Calculated properties

Compound  Space group  System  Theory  Remark  Result
lithium tantalum cobalt oxide (Li4TaCo3O8)  R-3m, No. 166  -  DFT-PBEsol  -  largest local magnetic moment (spin contribution) 2.675 Bohr magnetons
CrFeCuGa intermetallic  P4mm, No. 99  -  DFT-PBE  -  E_f 0.15 eV per atom
copper tin oxide (CuSn5O6)  P4mm, No. 99  -  r2SCAN+D3(BJ)  -  volume per atom 16.6 Å³ per atom
gold lead tin oxide (Au2PbSnO4)  P-3m1, No. 164  -  WC  -  volume per atom 17.0 Å³ per atom
magnesium zinc sulfide (Mg3Zn2S5)  Immm, No. 71  -3% strain along [010], no Poisson relaxation  mBJ  -  calculated E_gap 2.57 eV
BC2N  Pmm2  -0.75% biaxial strain in the (100) plane  GW (G0W0@PBE)  -  calculated E_g (direct) 3.300 eV
hexagonal close-packed elemental ruthenium  -  at 8 GPa  DFT-PBEsol  -  D(E) averaged from about 0.2 eV below to about 0.2 eV above E_F 0.740 states/eV per atom; Fermi-surface average of v_F 7.204 10⁵ m/s
ZnSiN2  R3m  -3% biaxial strain in the (0001) plane  HSE06@PBE  -  calculated E_g (direct) 2.225 eV
cerium zirconium selenide (Ce2ZrSe6)  P-3m1, No. 164  -  DFT-PBEsol  -  incompressibility 72 GPa
LaVZn2  P4/mmm  -  RPBE  not the ground state  net magnetization 0.48 μB/atom
iron nickel oxide (FeNi5O6)  C2/m, No. 12  ε_biax = -1% in the (001) plane  SevenNet-0 (machine-learned potential)  not the ground state  elastic strain energy 1.394 meV per atom; mean in-plane stress σ_∥ (positive = tensile) -2.352 GPa
Pb2HfTiO6  I4mm  -  MACE-MPA-0+D3(BJ) (machine-learned potential)  -  E_f -2.64 eV per atom